DFT results

Zr2TiC2 (space group C2/m), interstitial Cl
functional: r2SCAN
M_tot(host cell + one Cl atom) − M_tot(host cell): 0.00 Bohr magnetons

NaCl-type indium(III) phosphide, Cl in an interstitial position (Cl_i)
functional: r2SCAN
M_tot(host cell + one Cl atom) − M_tot(host cell): 0.00 Bohr magnetons

Gd3Ga5O12 (space group Ia-3d), interstitial Cl
functional: r2SCAN
M_tot(host cell + one Cl atom) − M_tot(host cell): 1 Bohr magnetons

V5C2 (space group C2/c), Cl in an interstitial position (Cl_i)
functional: r2SCAN
M_tot(host cell + one Cl atom) − M_tot(host cell): 0.00 Bohr magnetons

Zr8CO3 (space group C2/m), Cl in an interstitial position (Cl_i)
functional: r2SCAN
M_tot(host cell + one Cl atom) − M_tot(host cell): 0.00 Bohr magnetons